PET-OMAD-S (machine-learned potential) gives Sn_Al in AlNiTa4 in #124 (site fraction 1/4) a substitution energy of 0.76 eV.
PBEsol predicts that Br_Cl^{×} in AgCsBr2Cl in #139 (vs. pure elements, 30 atoms/cell) has a defect formation energy of 0.13 eV.
r²SCAN predicts that Mn_Au in Au2Nb in #191 (site fraction 1/18) (remark: doubtful) has a total spin magnetic moment of the cell of 3.006 μ_B.
LDA predicts that InVTiC in #164 has an average DOS within approximately ±0.4 eV of the Fermi level of 0.547 states/eV per atom.